First-principles data

| compound | system | functional | remark | result |
|---|---|---|---|---|
| N dopant at the O site of amorphous In-Zn-O with cation ratio In:Zn = 1:1 | at an O site originally bonded to Zn at 1.96 Å, In at 2.02 Å, In at 2.14 Å | DD-PBE0 | a learned potential made the glass; not checked against measurements, and a related check on crystals missed; one site in one model | (-/+) CTL below the CBM 0.60 eV; (-/+) CTL above the VBM 2.16 eV |
| Mo-for-B substitution in a suspended h-BN monolayer | - | r2SCAN+rVV10 with spin–orbit coupling | the conduction band edge is a weakly bound state; such values missed their lab check | (0/+) CTL below the CBM 4.80 eV |
| hydrogen interstitial (H_i) in amorphous Ga-Zn oxide with Ga:Zn = 2:1 | 168-atom sample no. 4 | r2SCAN meta-GGA | a learned potential made the glass; not checked against measurements; the RPA puts such levels lower in energy | +1/-1 charge-state transition level measured downward from the CBM (each charge at its preferred site, non-hydride configurations excluded at -1) -0.50 eV; energy of the conduction band minimum relative to the (+1/-1) transition level, between each charge state's most favourable site -0.50 eV |
| oxygen interstitial (O_i) in amorphous In-Zn oxide with In:Zn = 2:1 | at a site where it rests at charge 0 as a peroxide ion, with O bonded to In at 2.22 Å, In at 2.25 Å, and O bonded to In at 2.22 Å, In at 2.31 Å, Zn at 2.40 Å | DD-PBE0 | a learned potential made the glass; not checked against measurements, and a related check on crystals missed; a single hole may be bound too weakly; one site in one model | (-/0) CTL below the CBM 0.45 eV; (2-/-) CTL below the CBM 1.27 eV; (-/0) CTL above the VBM 2.18 eV; (2-/-) CTL above the VBM 1.36 eV |